First-principles data

[HSE06 ΔSCF on r²SCAN geometries] low-density non-crystalline InGaZnO4 (mass density 4.75 g/cm³), Zn atom (neighbours O at 1.89, 1.91 and 1.93 Å; nearest metal In at 3.22 Å; 3.29 Å from the defect) at interstitial H (charge +1; as a hydroxyl; nearest metals Zn at 2.4 Å, Ga at 2.5 Å, Zn at 2.7 Å, Zn at 3.3 Å and Zn at 3.3 Å) (remark: not checked against measurements; a learned potential made the glass; includes a lasting rearrangement of the glass; without the cell's charged background, about 0.2 eV higher per unit of positive charge): EB(Zn 2p) − ⟨EB(Zn 2p, defect-free film)⟩ = 0.33 eV
[HSE06 ΔSCF on r²SCAN geometries] amorphous indium zinc oxide with an atomic In:Zn ratio of 1:3, Zn atom (with a share of the trapped electrons; neighbours O at 1.85, 1.89 and 2.04 Å; nearest metal Zn at 2.61 Å; 1.92 Å from the defect) at an O vacancy (charge 0; the missing O was bonded to 1 In and 3 Zn; nearest metals Zn at 1.7 Å, In at 1.9 Å, Zn at 1.9 Å, Zn at 2.2 Å and Zn at 3.0 Å) (remark: not checked against measurements; a learned potential made the glass; it may ionize in a larger cell): EB(Zn 2p) − ⟨EB(Zn 2p, defect-free film)⟩ = -0.23 eV
[r²SCAN ΔSCF] wurtzite ZnO, F substitutional on O complexed with a S substitutional on O, charge +1, atom: Zn with 2 O at 1.91 Å, 1 F at 2.17 Å and 1 S at 2.22 Å, 2.2 Å from the defect (remark: such values missed their lab check, which had only other elements): ΔBE(Zn 2p) vs. defect-free bulk = 1.09 eV, Zn 2p initial-state CLS vs. defect-free bulk = 1.37 eV, final-state contribution to the Zn 2p core-level shift relative to the perfect crystal = -0.28 eV
[PBEsol ΔSCF on HSE06 geometries] bilayer of a-HfO2 on top of a-InGaZnO4, Zn atom (bonded to 4 O at 1.85 to 2.10 Å; 2.1 Å from the defect's centre; 1.4 Å into the amorphous HfO2 from the interface) at an O vacancy with added 2 F (charge 0; 0.8 Å into the amorphous HfO2 from the interface) in a stack (remark: atoms' shifts narrowly missed their lab check; one small model of the interface; includes a wider rearrangement of the stack; atoms move off their sites; the band offset between the layers probably has the wrong sign): ΔBE(Zn 2p) vs. the interior mean of defect-free amorphous InGaZnO4 = -0.26 eV, initial-state term of the Zn 2p XPS chemical shift, measured from the mean peak position within the amorphous InGaZnO4 layer of the model without the defect = -0.25 eV, screening contribution to the Zn 2p binding-energy shift with respect to the average inside the a-InGaZnO4 without the defect = -0.01 eV
[HSE06 ΔSCF on r²SCAN geometries] amorphous 1:1:2 indium-gallium-zinc oxide, Zn atom (neighbours O at 1.93, 1.93, 1.98 and 2.11 Å; nearest metal Zn at 2.81 Å), undefected host, quenched structure no. 2 (remark: not checked against measurements; a learned potential made the glass): EB(Zn 2p) − ⟨EB(Zn 2p, defect-free film)⟩ = 0.08 eV
[r²SCAN ΔSCF] amorphous 5:1:6 indium-gallium-zinc oxide, Zn atom (neighbours O at 1.95, 1.99, 2.02 and 2.04 Å; nearest metal Ga at 3.11 Å), undefected host, quenched structure no. 4 (remark: not checked against measurements; a learned potential made the glass): EB(Zn 2p) − ⟨EB(Zn 2p, defect-free film)⟩ = -0.28 eV
[r²SCAN ΔSCF on HSE06 geometries] simulation model 2 of a non-crystalline SiO2 layer over non-crystalline InGaZnO4, Zn atom (bonded to 4 O at 1.94 to 2.19 Å; 5.4 Å into the amorphous InGaZnO4 from the interface) in a stack (remark: atoms' shifts narrowly missed their lab check; one small model of the interface): Zn 2p core-electron binding energy shift (ΔCEBE), with the a-InGaZnO4 interior average set to zero = 0.67 eV